First-principles data

Formula; Space group; Functional; Volume [Å³ per atom]
Cu10Cd3Zn2Sn5S20; C2; r2SCAN; 20.6
BaPtSi2; Pmmn; r2SCAN; 22.6
Ti4Cu2In5; I4/mmm; r2SCAN; 18.6
PtGe4; Ccce; r2SCAN; 17.8
Ga5As3Te3; Pc; r²SCAN+rVV10; 26.2
LaPr7Ni8Bi8; F-43m; HSE06; 24.3
SrCuGe3; I4mm; r2SCAN; 19.9
Li3Cu4CoO8; C2/m; r2SCAN; 8.9